hydroxylated wurtzite ZnO(0001), with 5.6 bridging OH per nm², F atom (bonded to Zn of the surface) of reacted ClF3 (split into ClF2 (on O and Zn) and F (on Zn)), coverage 0.92 per nm² | r2SCAN+rVV10 (remark: the slab has an unscreened polarization field; other products may be lower) | F–Zn bond length to the surface: 2.05 Å | z coordinate relative to the highest non-hydrogen atom of the slab without adsorbate: 0.0 Å
monoclinic HfO2 (P21/c), Pb on Hf's site, charge -1, spin 1/2, about C1 symmetry, nucleus: O with 2 Hf at 1.99 to 2.08 Å and 1 Pb at 2.16 Å, 2.16 Å from the atom with the most spin | DD-PBE0 on HSE06 geometries (remark: this charge is never the stable one) | isotropic hyperfine parameter a for ¹⁷O: -60.5 MHz | axial component of the ¹⁷O hyperfine tensor, (A∥ − A<sub>iso</sub>)/2: -16.3 MHz | oxygen-17 quadrupole coupling constant (QCC): -1.94 MHz | ∫(ρ↑ − ρ↓) dV over the atom's Voronoi cell: 0.097 electrons